Calculated properties

polar orthorhombic Hf0.5Zr0.5O2 (space group 29) with cation-site Dy at 12.5% and compensating O vacancies on 3.12% of the O sublattice, at zero stress, single quasirandom Hf14Zr14Dy4O62 supercell without domain walls, tensor axes: 1 long axis, 3 along P (P = 0 in fluorite) by HSE06 (remark: not checked against measurements) → elastic constant C44 76 GPa, elastic constant C55 57 GPa, elastic constant C66 97 GPa
intergranular diffusion of In along the Σ5 (210)[001] symmetrical tilt boundary in fcc Cu by PBEsol (remark: the same calculation in r2SCAN missed its lab check) → energy of the substitutional In above the most stable state of In there 0.10 eV, energy of the pair of substitutional In and a vacancy on Cu sites above the most stable state of In there 0.00 eV, energy of the In interstitial or interstitialcy above the most stable state of In there 0.38 eV
Ni3ZnB2 (space group C2/m, no. 12), r²SCAN geometry, b < c < a setting by HSE06 → mean Fermi velocity 5.83 ×10⁵ m/s
non-crystalline SiOₓ of composition x = 1.75 (Si40O70 cell), one H2O molecule, at one supercell's bottleneck, ringed by 7 Si and 5 O atoms and centred 1.97 Å from the nearest atom of the empty host, with a closest H–O contact of 2.16 Å by rev-vdW-DF2 on r²SCAN+rVV10 geometries (remark: not checked against measurements; the glass is a bond-switching model) → barrier to permeation (highest point of the easiest path through the glass, relative to the free gas) 0.56 eV, barrier to diffusion (highest point of the easiest path through the glass, relative to the lowest site) 1.15 eV
clean TiN (100) facet, reaction RuCp2 → C10H9Ru* + H* (by C-H scission, with the H going to the surface's N; RuCp2 = bis(cyclopentadienyl)ruthenium) at a full inhibitor layer of trimethoxy(propyl)silane (bound by Si(nPr)(OMe)3 → SiC5H13O2* + CH3O*; 1.7 per nm²), less one molecule per cell,, 1.78 nm² slab cell, gas phase at 10 Pa by transition-state theory on optB88-vdW//r²SCAN+rVV10 (remark: not checked against measurements; with estimated vibrations) → log10 of the rate constant of the reaction from the adsorbed state in s⁻¹ (250 °C) 3.5
SiO2 (amorphous, 4.1 surface OH per nm²), reacted trimethyl(pyrrolidino)silane (turned into C7H18NSi (with H from the slab, with no bond to the surface)), at a coverage of 0.69/nm² by r²SCAN on r²SCAN+rVV10 geometries (remark: one small patch, and a learned potential made the glass; the surface is metastable, as it has a lower form; other products may be lower) → shift of the vacuum level by the adsorbate (relative to the adsorbate-free surface) -0.94 eV
GaAl7N8 (space group Cm), interstitial Si, an ordered alloy, with the pure elements as reservoirs by HSE06 (remark: a lower state may be missing; not checked against measurements) → formation energy with Fermi level at valence band top (charge -2) 17.66 eV
gaseous TaCl4Br⁻, doublet, anion of: bromotetrachlorotantalum by ωB97X-D3(BJ) → largest Cl-Ta-Cl angle 180 degrees
m-ZrO2 (P21/c) with Ge on 12.5% of cation sites, dopants filling adjacent cation planes in turn normal to the polar-phase b axis, Zr28Ge4O64 periodic cell, no epitaxial constraint, relaxed lattice by PBEsol → mean static permittivity (at fixed strain) 19.8, lowest principal static permittivity (at fixed strain) 17.2, middle principal static permittivity (at fixed strain) 20.4, highest principal static permittivity (at fixed strain) 21.9
Cl adatom on Si-precovered tetragonal MoSi2(112) (Si termination plus 7.3 Si adatoms/nm²), lateral cell area: 1.24 nm² by rev-vdW-DF2 (remark: the surface itself rearranges; the layer rearranges into a lower form than its reference; the search may have missed a lower arrangement of the layer) → net Bader charge on the adsorbate -0.74 e, work function change on adsorption 0.12 eV, highest harmonic wavenumber of the adsorbate 308 cm-1
InGaZnO4 (amorphous, 6.9 surface OH per nm²), surface O atom (bonded to H and Ga, and to Zr of the adsorbate; donating an H bond to O; 0.5 Å below the adsorbate-free surface's top heavy atom) beside reacted ZrCp(NMe2)3 (turned into C11H24N3Zr (with H from the slab, on Ga and O)), at a coverage of 0.86/nm² by r²SCAN ΔSCF on r²SCAN+rVV10 geometries (remark: its lab check passed, but had no case like this; one small patch, and a learned potential made the glass; the surface is metastable, as it has a lower form; other products may be lower) → core-level O 1s binding energy (from the vacuum level of the adsorbate-free surface, calibrated to one measured line) 536.57 eV, core-level O 1s binding-energy shift (relative to the substrate's own line) 2.02 eV, initial-state part of the O 1s shift (relative to the substrate's own line) 1.14 eV, final-state (screening) part of the O 1s shift (relative to the substrate's own line) 0.88 eV
amorphous Al2O3 with 7.2 F/nm², reaction Al* + 3 F* + 3 CH4(g) → Al vacancy + Al(CH3)3(g) + 3 HF(g) at a top Al atom (originally bonded to 2 O and 2 F), A = 1.11 nm² per surface cell by RPBE//r²SCAN+rVV10 (remark: r2SCAN+rVV10 missed its lab check on which materials etch; one patch of a glass that a learned potential made; the surface is metastable, as it has a lower form) → overall reaction energy per atom removed 7.36 eV